Calculations on SnSi$_{3}$CGe$_{3}$ [Pm, #6] with DFT-HSE06 (remark: doubtful: the cell and its end members may not have kept one structure) yield a ΔH$_{mix}$ relative to Si$_{4}$CGe$_{3}$ (Amm2) and Sn$_{4}$CGe$_{3}$ (Amm2) of 17.89 meV/atom.